crystal & space group & system & theory & remark & result \\
\hline
AgCsO & No. 139 & point defect $\mathrm{Pb_{Ag}}$, 1 out of 12 & SCAN+rVV10 & doubtful: it includes the strain energy of another functional's geometry & energy of substitution 0.54 eV \\
NiCoZr$_2$Sb$_2$ & No. 122 & - & DFT (r2SCAN) & - & V/N 18.8 Å^3/atom \\